Computed values

According to SCAN, Cu4InGaAl2S8 (space group Amm2) (remark: doubtful: it includes the strain energy of another functional's geometry) has an enthalpy of formation of -0.81 eV per atom.

At the GGA-PBEsol level, Co_Ni in BaNi2Ge (space group R-3m) (on 1 of 16 sublattice sites) shows a near-Fermi-level density of states (DOS, window half-width ≈ 0.4 eV) of 0.712 states/eV per atom.

According to EV93, the (11-20) surface of Co4PtNi2 (space group R3m) (5.1 Å film) has a magnetization M of 1.28 μB/atom.

According to PET-OMat-S (machine-learned potential), a (001)-oriented Co2Pd3Ni4 surface (space group C2/m) (16.5 Å thick layer) has a γ_surf of 1.94 J/m^2.